Simulation summary

HSE06-D3(BJ)//r²SCAN+rVV10 predicts that the reaction O-H* + Ru(EtCp)2 → O-Ru(EtCp)* + EtCpH (Ru(EtCp)2 = bis(ethylcyclopentadienyl)ruthenium) at a full inhibitor layer of (dimethylamino)dimethyl(3,3,3-trifluoropropyl)silane (bound by SiMe2(C2H4CF3)(NMe2) + H* → SiC5H10F3* + C2H7N; 0.7 per nm²) on methylated amorphous SiO2 (a model of SiOCH), with 2.8 Si-CH3 and 1.4 OH per nm² (1.45 nm² cell) (remark: not checked against measurements; an unconfirmed saddle; includes a rearrangement of the surface; one patch of a glass that a learned potential made; the slab may have a lower form) has a transition-state energy (relative to the separated reactants) of 1.99 eV, an activation barrier (from the adsorbed state) of 2.79 eV and a shift of the transition-state energy by the inhibitor (inhibited less uninhibited surface, each at its best site) of 0.75 eV.
r²SCAN with HSE06 band edges gives the point defect C_{Al} in normal spinel Al₂MgO₄ (remark: a further charge may be stable; this method missed its lab check) a highest stable charge of 1 e and a lowest stable charge of -1 e.
a collision-limit estimate on ωB97M(2)//PBE0-D3(BJ) gives the gas-phase reaction Cu(OAc)2 → Cu(OAc) + OAc (remark: not checked against measurements) a log10 of an upper bound on the high-pressure rate constant in s⁻¹ (200 °C) of -17.4, a log10 of an upper bound on the high-pressure rate constant in s⁻¹ (300 °C) of -10.8 and a log10 of an upper bound on the high-pressure rate constant in s⁻¹ (400 °C) of -6.3.
ωB97X-D3(BJ) predicts that gaseous MoHCl4 (name: tetrachlorohydridomolybdenum) has a zero-point energy of 0.367 eV, a lowest harmonic wavenumber of 14 cm-1 and a highest harmonic wavenumber of 2136 cm-1.